compound	space group	functional	electronic DOS in a window of about ±0.2 eV centered on the Fermi energy [states/eV per atom]	⟨vF⟩ [10⁵ m/s]
HfCdGa2	P4/mmm	DFT-LDA	0.311	7.851